DFT results

1. gas-phase dissociative ionization e⁻ + WCp(CO)2(NO) → W(CO)2(NO)⁺ + Cp + 2 e⁻: PBE0-D3(BJ)//ωB97X-D3(BJ) (remark: not checked against measurements) minimum energy thermochemically required for the reaction at 0 K 12.60 eV
2. Sc(N(CH3)2)3 adsorbed on Sc/Si-terminated ScSi(010) (axes c < a < b): detailed balance with unit sticking on RPBE//rev-vdW-DF2 (remark: the same calculation in rev-vdW-DF2 missed its lab check on binding energies; the program warned about an electronic state) log10 k_des (s⁻¹) at 200 °C 2.1, log10 k_des (s⁻¹) at 300 °C 5.1, log10 k_des (s⁻¹) at 400 °C 7.2